Calculated properties

We ran DFT-r2SCAN on WMoO6 (R3m) (remark: without LO-TO splitting) and found that its top zone-centre optical mode is 1061 cm⁻¹.

We ran DFT-HSE06 on tetragonal NaAlI4 (I-4) (in the CuAlI4 lattice) (remark: without LO-TO splitting) and found that its top zone-centre optical mode is 349 cm⁻¹.